First-principles data

[HSE06] AlGa3O6 (space group Cm) (remark: doubtful: it includes the strain energy of another functional's geometry): energy of mixing from Ga2O3 and Al2O3 in the C2/m structure = 14.07 meV/atom